DFT results

transition-state theory on optB88-vdW//r2SCAN+rVV10 (no better than guessing on published processes) run on bare (100)-oriented TiN relative to amorphous Si3N4 with surface group densities of 4.3 nm⁻² for NH2 and 4.3 nm⁻² for NH, initial uptake of RuO4 after the inhibitor thiophene (100 Pa; a full layer wherever it stays), precursor supplied at 10 Pa (remark: r2SCAN+rVV10 missed its lab check on sticking probabilities; first steps on ideal surfaces, not a film's selectivity; one patch of a glass that a learned potential made; the slab has a lower form; this approach missed its lab check on selectivity) finished: lg of the uptake rate on TiN(100) relative to that on Si3N4, at 150 °C = 7.9, lg of the uptake rate on TiN(100) relative to that on Si3N4, at 250 °C = 7.3